{"compound": "α-quartz germanium dioxide", "space_group": "P3121, no. 152", "method": "PBE", "lattice constant a [Å]": 5.083, "lattice constant c [Å]": 5.764, "experiment": "a = 4.987, c = 5.652 Å (α-quartz type, 299 K)"}
{"compound": "ordered Ge1.5Si1.5N4", "space_group": "P31c, no. 159", "system": "neutral Si vacancy defect (Vac(Si)), 28-atom cell", "method": "PBEsol", "net spin moment of the cell [μB]": 4}
{"compound": "SnTaSe4", "space_group": "P2/m, no. 10", "method": "rev-vdW-DF2", "lattice constant a [Å]": 6.001, "lattice constant b [Å]": 3.652, "lattice constant c [Å]": 6.844, "density [g/cm³]": 6.817, "mean distance to the nearest neighbour [Å]": 2.630, "β of the conventional cell [°]": 91.37}
{"compound": "α-SnO", "space_group": "P4/nmm", "system": "sheet, 1 layer", "method": "SevenNet-l3i5 (machine-learned potential)", "remark": "doubtful: it includes the strain energy of another functional's geometry", "formation energy [eV/atom]": -1.26}